{"formula": "orthorhombic Ti3N2", "sg": "Immm", "xc": "r2SCAN+rVV10", "mass density [g cm⁻³]": 5.06, "ΔE vs. competing phases [meV atom⁻¹]": 5, "cohesive energy [eV atom⁻¹]": 6.60, "N(EF) [per eV per atom]": 0.46}
{"formula": "cubic CrIr3", "sg": "Pm-3m", "xc": "r²SCAN", "elongation of the equilibrium crystal shape": 1, "ECS flatness": 1, "fractional area of the dominant set of symmetry-equivalent faces on the Wulff polyhedron [%]": 55, "⟨γ⟩_Wulff [J m-2]": 2.84, "5 nm particle formation energy [eV atom⁻¹]": 0.063, "Wadell sphericity of the Wulff polyhedron": 0.94}
{"formula": "Gd2Si2O7", "sg": "P21/c", "case": "neutral O vacancy", "xc": "r²SCAN", "change in net magnetic moment per vacancy [μB]": 0.00}
{"formula": "rhombohedral H3AsO3", "sg": "R3", "xc": "r2SCAN+rVV10", "hole polaron level depth (ε_pol − E_VBM) [eV]": 2.48, "EST (hole) [eV]": 0.781}
{"formula": "orthorhombic Mg2HgSe3(100)", "sg": "Cmc21", "xc": "r2SCAN+rVV10", "E_surf [J m-2]": 0.43}
{"formula": "CuTaO3", "sg": "R-3c", "xc": "r2SCAN, without spin-orbit coupling, over all directions", "electron effective mass [m_0]": 0.63}
{"formula": "monoclinic Fe3Ni3B2", "sg": "P21", "xc": "r2SCAN+rVV10", "E_f [eV atom⁻¹]": -0.17}
{"formula": "cubic In2Ru2O7(110)", "sg": "Fd-3m", "xc": "r²SCAN", "ionization potential (IP) [eV]": 4.87}
{"formula": "monoclinic Na2OsO5", "sg": "Cc", "xc": "r²SCAN", "average volume per atom [A^3/atom]": 14.0}
{"formula": "Hf4RhCu", "sg": "P4/mmm", "xc": "r2SCAN+rVV10", "mass density [g cm⁻³]": 13.22, "ΔE vs. competing phases [meV atom⁻¹]": 6, "cohesive energy [eV atom⁻¹]": 6.51, "N(EF) [per eV per atom]": 0.55}
{"formula": "Pr2Ni7P4", "sg": "Pmn21", "xc": "r²SCAN", "remark": "4f moments left out", "net spin moment [μB/atom]": 0.00}
{"formula": "monoclinic Lu2ZrO5", "sg": "C2/c", "xc": "r²SCAN", "shear modulus [GPa]": 67, "E [GPa]": 178}